compound; case; method; remark; E − 0.5 E(perovskite BaTiO3) − 0.5 E(perovskite BiScO3) [meV per formula unit]
perovskite BaTiO3 with 4 Bi for Ba and 4 Sc for Ti in 8 formula units; one quasi-random cell, stress-free; r2SCAN+rVV10; not checked against measurements; 82.9